{"formula": "ordered Mg2Si0.25Sn0.75", "sg": "Pm-3m, #221", "case": "substitutional Bi impurity at the Sn site (Bi_{Sn}), 1-in-6 replacement", "xc": "DFT-HSE06", "calculated gap between filled and empty levels [eV]": 0.000}
{"formula": "CsMnTe2", "sg": "P-1", "case": "neutral Li interstitial, 32-atom cell", "xc": "DFT (LDA)", "calculated gap between filled and empty levels [eV]": 0.000}
{"formula": "strontium magnesium silicide (SrMgSi)", "sg": "Pnma, #62", "case": "substitutional La impurity at the Sr site (La_{Sr}), 1-in-16 replacement", "xc": "DFT-HSE06", "remark": "doubtful: a missing or small moment may come from starting with too little spin, or none", "calculated gap between filled and empty levels [eV]": 0.000}
{"formula": "CdHg2SeTe2", "sg": "I-4m2, #119", "case": "substitutional vanadium impurity at the Cd site, 1-in-5 replacement", "xc": "DFT-r2SCAN", "remark": "doubtful: the moment doesn't fit the electron count, so bands are partly filled on this k-mesh", "calculated gap between filled and empty levels [eV]": 0.000}
{"formula": "ordered Ga0.5Al0.5As0.25Sb0.75", "sg": "Cm, #8", "case": "neutral vacant Sb site (Va_{Sb}) (site 5 of 6), supercell of 48 atoms", "xc": "DFT-PBEsol", "remark": "doubtful: it relaxed to a cell whose proportions differ from the given one's by over 8%", "calculated gap between filled and empty levels [eV]": 0.000}
{"formula": "Ga6AlAs5Sb2", "sg": "R3m, #160", "xc": "DFT-r2SCAN", "calculated gap between filled and empty levels [eV]": 0.019}
{"formula": "Zr2TiPd2Ni2As4", "sg": "P1, #1", "case": "neutral Ni-on-Zr antisite (Ni_{Zr}) (11-fold site), supercell of 33 atoms", "xc": "DFT-HSE06", "calculated gap between filled and empty levels [eV]": 0.000}
{"formula": "ZnIn2GeN4", "sg": "I-42m, #121", "case": "substitutional Ag impurity at the Zn site (Ag_{Zn}), 1-in-4 replacement", "xc": "TM", "calculated gap between filled and empty levels [eV]": 0.000}